Calculated properties

Crystal; Space group; Case; Method; Remark; Result
diamond cubic silicon; Fd3̄m, #227; Ta at an interstitial site (Taᵢ), charge state +2, 3 unpaired electrons, free-carrier scattering neglected, defect concentration 1 × 10²⁰ cm⁻³; PBEsol (partly with r2SCAN force constants) + T-matrix and Boltzmann transport; "the same calculation in r2SCAN missed its lab check on dopants that give free carriers; leaves out scattering by the defect's spin or reorientation"; "relative lowering of the 300 K lattice thermal conductivity 69 %; added lattice thermal resistivity Δ(1/κ_L) at 300 K 17 m K/kW"
reaction Ir(EtCp)(cod)(g) + 1/2 CH3OH(g) → Ir(s) + cod(g) + EtCpH(g) + 1/2 HCHO(g); -; EtCpH: 1-ethylcyclopentadiene, cod: 1,5-cyclooctadiene; optB88-vdW//rev-vdW-DF2; this method missed its lab check, putting depositions too far uphill; "electronic energy change of the reaction, ΔE 0.39 eV; Δ_rG at 200 °C, p_i = 1 bar for every gas -0.68 eV; Δ_rG at 300 °C, p_i = 1 bar for every gas -0.88 eV; Δ_rG at 400 °C, p_i = 1 bar for every gas -1.08 eV"
beta-gallium oxide; C2/m, #12; Na-on-Ga substitution (NaGa), gallium site having 6 oxygen neighbours, mean distance 2.00 Å, excess of spin-up over spin-down worth 1 μB at charge +1 and 0 μB at charge 0; HISS; "the host also self-traps holes; from an extrapolated curve; such barriers missed their lab check, and real ones can be far lower"; classical hole capture barrier at charge 0 from the configuration coordinate diagram 0.01 eV
Co(0001) clean surface; -; "reaction TiCl2* → TiCl* + Cl* (further dissociation; following TiCl4 → TiCl3* + Cl* and then TiCl3* → TiCl2* + Cl*; the grafted Ti is bonded to four Co of the surface), lateral cell area of 0.84 nm²"; r2SCAN+rVV10; -; "net Bader charge of the reacting Ti atom at the saddle point 1.45 e; net Bader charge of the reacting Cl atom at the saddle point -0.58 e"
a-InGaZnO (In:Ga:Zn = 2:1:1); -; "In atom (bonded to 5 O; to 6 O without the defect; 3.56 Å from the defect) at an O vacancy holding two H (charge 0; as two H on metals; the missing O was bonded to 3 In; nearest metals In at 1.9 Å, In at 2.1 Å, In at 2.3 Å, In at 3.1 Å and Ga at 3.4 Å)"; r2SCAN meta-GGA; "such values missed their lab check, which had only other elements; a learned potential made the glass; the sign means little, as η is near 1"; "QCC C_Q for In-115 145 MHz; asymmetry parameter η of the electric field gradient tensor 0.91"
Mo((CH3)3CN)2Cl2 adsorbed on Mo(110) precovered with 9.1 CO per nm²; -; lateral cell area: 1.75 nm²; rev-vdW-DF2; "the surface itself rearranges; the layer rearranges into a higher form than its reference, and a lower one may exist; it may split as it lands; a ligand has nearly left the adsorbed molecule"; "r_max(C–N), adsorbate-internal bonds 1.50 Å; r_max(Mo–Cl), adsorbate-internal bonds 2.98 Å"
an extra Al atom in amorphous La2Hf2O7; -; charge +1, mean over cells; PBEsol on r2SCAN geometries; "not checked against measurements; a learned potential made the glass; charge or spin leaves the guest in some cells; a lower path may be missing"; E_m for migration 10 Å away from the lowest-energy site 2.26 eV
Pt diffusion along the Σ5 (210)[001] symmetric tilt grain boundary in fcc Rh; -; -; RPBE; the same calculation in r2SCAN missed its lab check; "Q = E_f + E_m along [001] (E_f = 0 if no defect must form) 2.14 eV; Q = E_f + E_m along [12̄0] (E_f = 0 if no defect must form) 2.35 eV; activation energy difference relative to bulk diffusion, along the easiest direction -1.21 eV; activation energy in the easiest direction minus the bulk value, plus the segregation energy -1.46 eV"
(101̄0) surface of AlN with one NH₂ bonded to each outermost aluminum atom and one H to each outermost nitrogen atom; -; etch step *NH + HF(g) → F (held as an anion, near the surface but with no covalent bond to it) + *NH-H (HF splitting its H-F bond), 0.93 nm² slab model; r2SCAN+rVV10; "not checked against measurements; other bonds change too"; product energy relative to the separated reactants -1.13 eV
OH adsorbed on the clean NiO(100) surface; -; molecular adsorption, coverage 0.73 nm⁻²; r2SCAN+rVV10; "the gap nearly closes, so it's sensitive to the cell and method; no Hubbard U"; "adsorbate net charge from Bader analysis -0.48 e; adsorbate-induced shift of the vacuum level 0.30 eV; unsigned net spin moment of the adsorbate by Hirshfeld population analysis 0.37 Bohr magnetons"
N on O's site with added F near the interface of amorphous SiO2 on amorphous InGaZnO4 (model 2); -; 3.5 Å into the amorphous InGaZnO4 from interface 1; HSE06 hybrid DFT; "one site in one model; includes a wider rearrangement of the stack; an unsure charge correction; not checked against measurements"; "reaction energy of passivation with F₂ as the atomic reservoir, E_F at midgap of amorphous InGaZnO₄ (negative if exothermic) -2.01 eV; reaction energy of passivation by HF with release of 1/2 H₂, Fermi level at midgap of amorphous InGaZnO₄ (negative = exothermic) 0.89 eV"
AuAl2; Fm-3m; B trapped at a vacancy of Al, B next to 7 Al and 1 Au, one Au atom moved from its own site to a site of Al; r2SCAN meta-GGA; "not checked against measurements; the lowest interstitial has a host atom off its site, which may take a high barrier to reach"; "E_b of interstitial B to the vacancy (no ZPE, E_b > 0 for attraction) 2.24 eV; binding energy E_b between the vacancy and the B interstitial (zero-point vibrations included, positive if binding is favourable) 2.23 eV"
Ge vacancy near the interface of a pseudomorphic Ge layer grown on Si(001); -; 3.6 Å on the Ge side of interface 1, site bonded to 4 Ge atoms; TASK; "one site in one model; the same calculation in HSE06 missed its lab check"; Fermi energy relative to the Ge VBM at which charge states -1 and -2 are equally stable 0.23 eV
sapphire (alumina); -; C-C pair (CO–CO), charge 0, C1 symmetry, local vibrational mode: the only one, mainly a stretch of C-C; RPBE at r2SCAN's lattice; its lab check passed, but had no case like this; harmonic wavenumber ν̃ 1186 cm^-1
reaction Ti(N(CH3)2)3Cp(NH)* → Ti(HN(CH3)2)(N(CH3)2)2CpN* on N/Ti-terminated TiN(100); -; -; harmonic transition-state theory on rev-vdW-DF2; "this method missed its lab check on barriers; only an estimate, as no saddle converged; further bonds break past the saddle"; "decadic logarithm of the forward rate coefficient in s⁻¹ at 200 °C 3.6; decadic logarithm of the forward rate coefficient in s⁻¹ at 300 °C 5.4; decadic logarithm of the forward rate coefficient in s⁻¹ at 400 °C 6.7; common logarithm of the rate constant of the back reaction in s⁻¹ at 300 °C 4.0"
Si-substituted AlAs (F-43m, As-site dopant fraction 6.25%, dopant concentration 1.4×10²¹ cm⁻³); -; periodic dopants in charge state q = 0, undoped lattice parameters from r2SCAN, w/o SOC; r2SCAN meta-GGA; not checked against measurements; "unfolded spectral weight at the Fermi level 65 %; Si character of the band at the Fermi surface 15 %; pre-doping band weight on the replaced atom at E_F 5.1 %"
nitrided SiO₂ film on the polar 4H-SiC surfaces; -; "C atom (bonded to 4 Si at 1.89 to 1.90 Å; 3.2 Å from the defect's centre; 3.2 Å into the 4H-SiC from the interface at the C face (000-1) of 4H-SiC) at interstitial H (charge +1; 2.3 Å into the 4H-SiC from the interface at the C face (000-1) of 4H-SiC) in a stack"; HSE06 hybrid DFT; one small model of the interface; IAO-derived net atomic charge q(C) in the ground state -1.06 e
amorphous oxide of Ga and Zn in the atomic ratio 5:1; -; "Ga atom (neighbours O at 1.88, 1.93, 2.04 and 2.19 Å; H at 1.71 Å; nearest metal Ga at 2.67 Å; 1.71 Å from the defect) at an O vacancy holding one H (charge 0; as H on metal; the missing O was bonded to 2 Ga and 1 Zn; nearest metals Ga at 1.8 Å, Zn at 2.0 Å, Ga at 2.2 Å, Ga at 2.6 Å and Ga at 2.8 Å)"; r2SCAN meta-GGA; "a learned potential made the glass; it may ionize in a larger cell; this form is never the stable one in HSE06"; "s-like net spin within the atom's PAW radius 0.020 electrons; p-electron spin moment of the atom within its PAW sphere 0.021 electrons; atomic d spin population ρ_d within the PAW radius 0.013 electrons"
gaseous Cr(C6H6); -; name: (benzene)chromium; binary-encounter-Bethe (BEB) theory on G0W0 levels//ωB97X-D3(BJ); not checked against measurements; "σ_ion (total, electron impact, 8 eV) 1.64 Å²; σ_ion (total, electron impact, 10 eV) 2.93 Å²; σ_ion (total, electron impact, 12 eV) 4.38 Å²; σ_ion (total, electron impact, 15 eV) 6.56 Å²; σ_ion (total, electron impact, 20 eV) 10.3 Å²; σ_ion (total, electron impact, 30 eV) 15.6 Å²"
amorphous oxide of In and Ga in the atomic ratio 3:1; -; O atom (bonded to 4 In at 2.17 to 2.53 Å), quenched, defect-free, sample ID 6; LAK on r2SCAN geometries; "such values missed their lab check; a learned potential made the glass"; ¹⁷O quadrupolar coupling constant C_Q 3.22 MHz
Au (gold); Fm3̄m, #225; free-standing 2.3 nm diameter [110] nanowire, 69 atoms per unit cell, T = 300 K, transport along the wire axis; r2SCAN meta-GGA; not checked against measurements; "ballistic conductance 49.0 G₀; specific ballistic conductance G_b/A 0.913 ×10¹⁵ S/m²; conductance per unit cross section relative to bulk in the ballistic limit 1.01; bulk-normalized conductivity (CRTA, same τ as bulk) 0.867"
4H-SiC(000-1), with one H on each top C atom, after adsorbing 6.1 HCl per nm²; -; 0.98 nm² cell; rev-vdW-DF2//r2SCAN+rVV10; "a rebuilt layer, which a real surface needn't reach; on the hexagonally stacked one of this polytype's two terraces; r2SCAN+rVV10 missed its lab check on level shifts"; modification-induced vacuum level shift, measured against the potential deep inside the slab 1.38 eV
reaction 11 W(s) + W(C6H6)2(g) → 12 WC(s) + 6 H2(g); -; -; r2SCAN+rVV10//rev-vdW-DF2; this method missed its lab check, putting depositions too far uphill; "electronic energy change of the reaction, ΔE -8.09 eV; Δ_rG at 200 °C, p_i = 1 bar for every gas -11.89 eV; Δ_rG at 300 °C, p_i = 1 bar for every gas -12.38 eV; Δ_rG at 400 °C, p_i = 1 bar for every gas -12.86 eV"
niobium-doped α-Ga₂O₃, R-3c, with Nb substituting for 1.56% of the Ga atoms (6.5×10²⁰ /cm³); -; periodic dopants in charge state q = 0, undoped lattice parameters from r2SCAN, w/o SOC; TASK on r2SCAN geometries; not checked against measurements; "doping-induced valence band edge shift (aligned at the host cores) -0.015 eV; spectral weight retained by the valence band edge 98 %; atom-projected weight of Nb at the valence band edge E_V 0.1 %; valence-band-edge spin splitting ΔE_v (minority − majority) 0.002 eV; energy shift of the bottom of the conduction band on doping, with the cores of the host atoms lined up 0.053 eV; spectral weight retained by the conduction band edge 98 %"